Simulation summary

| crystal | symmetry | system | theory | remark | net moment [μB per atom] |
|---|---|---|---|---|---|
| Ti₃In₂ | - | (10-11) film, about 8 Å thick ({411} on the underlying cubic axes), with Al for the outermost In | HSE06 hybrid DFT | - | 0.71 |
| Fe5Ir | P4/mmm | - | HSE06 hybrid DFT | - | 2.60 |
| KV₂Br₃Cl₃ | Cm, #8 | - | HSE06 hybrid DFT | - | 0.56 |
| BaRhTeO₆ | P312, #149 | - | GGA-PBEsol | - | 0.11 |
| Co₂SnGe(001) slab | P2₁/c, #14 | 5.4 Å film | HSE06 hybrid DFT | - | 0.88 |
| Mn2Rh3Ge | - | (010) film, about 13 Å thick (on the ordered crystal's own axes), with Re for the outermost Mn | HSE06 hybrid DFT | - | 1.42 |
| Fe₃Ir | - | (100) film, about 8 Å thick ({0001} on the underlying hexagonal axes), with Co for the outermost Fe | GGA-PBEsol | doubtful | 0.30 |
| Ca2VO4 | Pbam | (010) surface, 13.7 Å film | TASK | - | 0.14 |
| UCuBi₂ | P4/nmm, #129 | - | r2SCAN meta-GGA | not the ground state | 0.63 |
| Ag2CrO2 | - | (10-10) film, about 10 Å thick | HSE06 hybrid DFT | - | 0.56 |
| V₄Co₃Ru | Im3̄m, #229 | - | HSEsol | - | 0.87 |
| Sr₂IrO₃ | - | (100) film, about 7 Å thick (on the ordered crystal's own axes), with Cu for the outermost Ir | GGA-PBEsol | doubtful | 0.06 |
| potassium chromium disulfide | P3̄m1, #164 | - | GGA-PBEsol | - | 0.75 |
| MnCo5 | Amm2 | - | GGA-PBEsol | doubtful | 0.73 |
| CsCaMnCl₆(100) slab | C2, #5 | 10.4 Å film | r2SCAN+rVV10 | - | 0.44 |
| MoInO4 | P21/c | (001) surface, 7.3 Å film | TASK | - | 0.00 |